{"compound": "aqueous [TiO(C2H4O2)2(H2O)3]²⁺", "system": "distorted octahedral, singlet, ligand bound by 2 carboxyl O, protonated at carboxyl O ×2; ligand, in any protonation state: acetate", "method": "ωB97M-V/SMD//B3LYP-D4 with no outer waters", "intrinsic atomic orbital charge on Ti [e]": 1.43, "mean intrinsic atomic orbital charge per acetate ligand [e]": 0.23, "mean intrinsic atomic orbital charge per water ligand [e]": 0.21, "intrinsic atomic orbital charge on the oxo ligand [e]": -0.54, "intrinsic atomic orbital charge on the most positive H [e]": 0.459}